{"formula": "Ru atom inserted into amorphous In₂O₃", "case": "electron chemical potential at midgap", "xc": "r2SCAN+rVV10 on r2SCAN geometries", "remark": "not checked against measurements; a learned potential made the glass; charge or spin leaves the guest in some cells; an electronic state is unsure", "preferred charge state [e]": 4}
{"formula": "gallium monoarsenide (GaAs)", "sg": "F-43m", "case": "Ga on As's site at the Ga core of the 30° Shockley partial, Burgers vector 1/6⟨112⟩, line along ⟨110⟩, glide plane (111), core structure: glide set, with its core atoms paired along the line, one defect per 16.0 Å of line", "xc": "HSE06 on r2SCAN geometries", "remark": "not checked against measurements", "stable q (core site, EF − EV = Eg/2) [e]": 0.00, "equilibrium charge state q in the bulk for EF = E_VBM + Eg/2 [e]": -1, "ε(0/-2) − E_VBM,bulk at the core [eV]": 1.02, "ε(+1/0) − E_VBM in the bulk [eV]": 0.13, "ε(0/-1) − E_VBM in the bulk [eV]": 0.33, "ε(-1/-2) − E_VBM in the bulk [eV]": 0.73}
{"formula": "sp²-bonded amorphous BN with a single Na interstitial", "case": "electron chemical potential at midgap", "xc": "r2SCAN+rVV10 on r2SCAN geometries", "remark": "not checked against measurements; the glass is a bond-switching model", "preferred charge state [e]": 1}
{"formula": "Zn atom inserted into amorphous Ta₂O₅", "case": "electron chemical potential at midgap", "xc": "DFT (r2SCAN)", "remark": "not checked against measurements; a learned potential made the glass", "preferred charge state [e]": 2}
{"formula": "one excess Ir atom in hydrogenated a-SiCN at 39 at.% H", "case": "electron chemical potential at midgap", "xc": "r2SCAN+rVV10 on r2SCAN geometries", "remark": "not checked against measurements; the glass is a bond-switching model", "preferred charge state [e]": 0.00}
{"formula": "an extra Sn atom in hydrogenated amorphous silicon carbonitride (SiCN:H) with 39% H", "case": "Fermi level at mid-gap", "xc": "r2SCAN+rVV10 on r2SCAN geometries", "remark": "not checked against measurements; the glass is a bond-switching model; no lower charge was tried", "preferred charge state [e]": 0.00}
{"formula": "one Cu atom incorporated in the a-SiC:H network with 42% H", "case": "electron chemical potential at midgap", "xc": "DFT (r2SCAN)", "remark": "not checked against measurements; the glass is a bond-switching model; no lower charge was tried", "preferred charge state [e]": -1}
{"formula": "sp²-bonded amorphous BN with a single In interstitial", "case": "electron chemical potential at midgap", "xc": "r2SCAN+rVV10 on r2SCAN geometries", "remark": "not checked against measurements; the glass is a bond-switching model", "preferred charge state [e]": 1}
{"formula": "carbon (C)", "sg": "Fd-3m", "case": "V_C at an undissociated 60° perfect dislocation, Burgers vector 1/2⟨110⟩, line along ⟨110⟩, glide plane (111), core structure: glide set, with a 5/7 ring and its core atoms paired along the line, one defect per 10.1 Å of line", "xc": "HSE06 on r2SCAN geometries", "remark": "not checked against measurements", "stable q (core site, EF − EV = Eg/2) [e]": 0.00, "equilibrium charge state q in the bulk for EF = E_VBM + Eg/2 [e]": -1, "ε(0/-1) − E_VBM,bulk at the core [eV]": 3.67, "ε(+2/+1) − E_VBM in the bulk [eV]": 0.24, "ε(+1/0) − E_VBM in the bulk [eV]": 0.75, "ε(0/-1) − E_VBM in the bulk [eV]": 2.27}
{"formula": "germanium (Ge)", "sg": "Fd-3m", "case": "chlorine interstitial at the 90° Shockley partial, Burgers vector 1/6⟨112⟩, line along ⟨110⟩, glide plane (111), core structure: glide set, with the double-period reconstruction, one defect per 16.1 Å of line", "xc": "HSE06 on r2SCAN geometries", "remark": "not checked against measurements; an electronic state is unsure", "stable q (core site, EF − EV = Eg/2) [e]": -1, "equilibrium charge state q in the bulk for EF = E_VBM + Eg/2 [e]": 1, "ε(+1/-1) − E_VBM,bulk at the core [eV]": 0.35}
{"formula": "elemental silicon (Si)", "sg": "Fd-3m", "case": "Si-site Sb at a perfect (undissociated) screw dislocation, Burgers vector 1/2⟨110⟩, line along ⟨110⟩, core structure: glide set, reconstructed with a double period, one defect per 15.4 Å of line", "xc": "HSE06 on r2SCAN geometries", "remark": "not checked against measurements", "stable q (core site, EF − EV = Eg/2) [e]": 1, "equilibrium charge state q in the bulk for EF = E_VBM + Eg/2 [e]": 1}
{"formula": "Cu atom inserted into amorphous HfSiO₄", "case": "electron chemical potential at midgap", "xc": "DD-PBE0 on r2SCAN geometries", "remark": "not checked against measurements; a learned potential made the glass", "preferred charge state [e]": 1}
{"formula": "interstitial Cu atom in a-SiO₂ with an OH:Si ratio of 1:6", "case": "electron chemical potential at midgap", "xc": "DFT (r2SCAN)", "remark": "not checked against measurements; the glass is a bond-switching model", "preferred charge state [e]": 1}
{"formula": "one excess Zn atom in hydrogenated a-SiCN at 21 at.% H", "case": "electron chemical potential at midgap", "xc": "DD-PBE0 on r2SCAN geometries", "remark": "not checked against measurements; the glass is a bond-switching model; no lower charge was tried; the guest binds to a flaw of the glass in some cells", "preferred charge state [e]": 0.00}
{"formula": "Al atom inserted into amorphous ZrSiO₄", "case": "electron chemical potential at midgap", "xc": "DFT (r2SCAN)", "remark": "not checked against measurements; a learned potential made the glass", "preferred charge state [e]": 3}
{"formula": "Au atom inserted into amorphous As₂Se₃", "case": "electron chemical potential at midgap", "xc": "r2SCAN+rVV10 on r2SCAN geometries", "remark": "the same calculation in r2SCAN missed its lab check; a learned potential made the glass; no lower charge was tried; the guest binds to a flaw of the glass in some cells", "preferred charge state [e]": -1}
{"formula": "one Na atom incorporated in the a-SiC:H network with 42% H", "case": "electron chemical potential at midgap", "xc": "HSE06 on r2SCAN geometries", "remark": "not checked against measurements; the glass is a bond-switching model", "preferred charge state [e]": 1}
{"formula": "an extra Mo atom in fluorosilicate glass (SiOF) with 7% F", "case": "Fermi level at mid-gap", "xc": "PBEsol on r2SCAN geometries", "remark": "not checked against measurements; the glass is a bond-switching model", "preferred charge state [e]": 1}
{"formula": "an extra Mo atom in amorphous AlN", "case": "Fermi level at mid-gap", "xc": "DFT (r2SCAN)", "remark": "not checked against measurements; a learned potential made the glass", "preferred charge state [e]": 1}
{"formula": "Li atom inserted into amorphous Si₂N₂O", "case": "electron chemical potential at midgap", "xc": "r2SCAN+rVV10 on r2SCAN geometries", "remark": "not checked against measurements; a learned potential made the glass; the guest binds to a flaw of the glass in some cells", "preferred charge state [e]": 1}
{"formula": "Ca atom inserted into amorphous InGaZnO₄", "case": "electron chemical potential at midgap", "xc": "HSE06 on r2SCAN geometries", "remark": "not checked against measurements; a learned potential made the glass", "preferred charge state [e]": 2}
{"formula": "Sn atom inserted into amorphous Si₃N₄", "case": "electron chemical potential at midgap", "xc": "HSE06 on r2SCAN geometries", "remark": "not checked against measurements; a learned potential made the glass; no lower charge was tried; the guest binds to a flaw of the glass in some cells", "preferred charge state [e]": 0.00}
{"formula": "Na atom inserted into amorphous InGaZnO₄", "case": "electron chemical potential at midgap", "xc": "PBEsol on r2SCAN geometries", "remark": "not checked against measurements; a learned potential made the glass", "preferred charge state [e]": 1}
{"formula": "Cu atom inserted into amorphous Ta₂O₅", "case": "electron chemical potential at midgap", "xc": "DD-PBE0 on r2SCAN geometries", "remark": "not checked against measurements; a learned potential made the glass", "preferred charge state [e]": 2}
{"formula": "interstitial metal impurity, Ga, in hydrogenated amorphous Si with 10 at.% H", "case": "electron chemical potential at midgap", "xc": "HSE06 on r2SCAN geometries", "remark": "not checked against measurements; a learned potential made the glass; the cell was lower at charge 0, which isn't counted", "preferred charge state [e]": 1}
{"formula": "extra Na atom in OSG (SiCOH) with a methyl group on every Si", "case": "electron chemical potential at midgap", "xc": "HSE06 on r2SCAN geometries", "remark": "not checked against measurements; the glass is a bond-switching model", "preferred charge state [e]": 1}
{"formula": "Al atom inserted into amorphous Si₄O₅N₂", "case": "electron chemical potential at midgap", "xc": "HSE06 on r2SCAN geometries", "remark": "not checked against measurements; a learned potential made the glass", "preferred charge state [e]": 1}
{"formula": "an extra Al atom in amorphous silicon oxycarbide with 9% C and no H", "case": "Fermi level at mid-gap", "xc": "HSE06 on r2SCAN geometries", "remark": "not checked against measurements; the glass is a bond-switching model", "preferred charge state [e]": 1}
{"formula": "extra In atom in amorphous fluorosilicate glass (SiOF) with 7% F", "case": "electron chemical potential at midgap", "xc": "DD-PBE0 on r2SCAN geometries", "remark": "not checked against measurements; the glass is a bond-switching model", "preferred charge state [e]": 1}
{"formula": "an extra Sr atom in organosilicate glass (SiCOH) with one methyl group to each Si", "case": "Fermi level at mid-gap", "xc": "HSE06 on r2SCAN geometries", "remark": "not checked against measurements; the glass is a bond-switching model", "preferred charge state [e]": 2}
{"formula": "Cu atom inserted into amorphous Na₂Si₂O₅", "case": "electron chemical potential at midgap", "xc": "DFT (r2SCAN)", "remark": "not checked against measurements; a learned potential made the glass", "preferred charge state [e]": 1}
{"formula": "an extra Li atom in amorphous WO3", "case": "Fermi level at mid-gap", "xc": "PBEsol on r2SCAN geometries", "remark": "not checked against measurements; a learned potential made the glass", "preferred charge state [e]": 1}